Calculated properties

crystal; space group; system; theory; remark; result
AlN (aluminum nitride); P63mc; N PKA, B4 (wurtzite) structure, knock-on atom with 4 bonds to Al, 192-atom box at 0 K, knock-on direction [0.19 0.81 -1 0.17], 14° from aiming at a first neighbour, Al atom at forward distance 1.8 Å and lateral offset 0.4 Å; r2SCAN molecular dynamics; not checked against measurements; energy stored in the relaxed damage (after a recoil of 61.6 eV) 9.60 eV
Al2O3; -; recoiling Al atom, corundum structure, bonded to 6 O, 190-atom cell at 0 K, kicked along [1 -0.1 -0.9 0.02], 42° from pointing at a bonded neighbour, on a line that passes 0.5 Å from the Al atom 2.8 Å ahead, one trajectory after a recoil of 88.7 eV; HSE06 on r2SCAN geometries; not checked against measurements; energy stored in the relaxed damage 7.15 eV
Si3N4 (silicon nitride); -; N PKA, β-Si3N4 structure, PKA off the threefold axes with 3 Si neighbors, 182-atom supercell, 0 K, recoil direction ~3° from [-1010] and 55° from the direction to a bonded neighbor, impact parameter 0.5 Å with the N atom 4.1 Å ahead, single trajectory, PKA energy 17.2 eV; r2SCAN; not checked against measurements; energy stored in the relaxed damage 10.36 eV
GaAs (gallium arsenide); F-43m; As PKA, single 10.9 eV recoil event, 4 Ga nearest neighbours, 144-atom supercell at 0 K, initial velocity ~3° from [-1-1-1] and 3° from the vector to one of those neighbours, aimed to miss the Ga atom 2.5 Å ahead by 0.1 Å; HSE06 on r2SCAN geometries; not checked against measurements; energy stored in the relaxed damage 5.50 eV